single Mo atom adsorbed on the Cu(110) surface at a biaxial tensile strain of 1.5% by transition-state theory on r2SCAN+rVV10 (remark: not checked against measurements; the adatom is metastable, as it's lower once it enters or rearranges the surface; only a scale, as the barrier is under 3 kT) → single-path hopping rate in the most favorable direction at 400 °C 1.1e+11 s⁻¹